DFT results

compound, case, theory, remark, result
Si dangling bond backed by two C and one N near the nitrided SiO₂/4H-SiC(11-20) interface, "0.6 Å into the 4H-SiC from interface 1, total charge 0, reaction: Si• + HCl → Si-Cl + H", LC-ωPBE, one path at one site in one model; the products have a lower arrangement; not checked against measurements, E_TS − E_FS 0.42 eV
Si0.5Ge0.5(100)-(2×1) with one F per dimer atom, "etch step F(g) → F (on the site's own Si), with the surface's Ge-Si (the named bond) parted (the first reaction of F• near the Si-Ge dimer bond of (*Ge)2(*GeF)SiF), Si site, starting bonds (Å): F 1.59, Ge 2.38, Ge 2.39, Ge 2.46, cell 1.22 nm²", RPBE//r2SCAN+rVV10, r2SCAN+rVV10 missed its lab check on barriers; a barrierless path may exist; a lower path may exist; another bond may react more easily; its electronic state is in doubt; one random arrangement of the alloy; semilocal DFT tends to lower or remove radicals' barriers; the etchant has already bound at the start; the saddle covers only part of the step; the saddle may be that of another motion, "E_b,rev 1.49 eV"
dangling bond on a Ge atom bound to three Si atoms in the vicinity of the unstrained Si0.75Ge0.25(001)–SiO2 interface, "0.5 Å into the Si0.75Ge0.25 from interface 2, total charge +1, reaction: Ge-H + H in a bond of the channel → bare Ge + H2", r²SCAN, one path at one site in one model; the same calculation in HSE06 missed its lab check, E_TS − E_FS 0.83 eV
otherwise hydrogen-terminated Si(001) 2x1 surface with non-rebonded SB-type steps, "reaction CH3* + H* → CH4(g) (recombinative desorption) at two neighbouring atoms of a step's edge (Si-CH3 and Si-H), in-plane supercell area 4.73 nm²", r2SCAN+rVV10, "this method missed its lab check on barriers; a spin crossing wasn't calculated; a state with two lone dangling bonds may have a lower, spin-polarized form; its electronic state is in doubt", reverse reaction barrier relative to the adsorbed product state 1.18 eV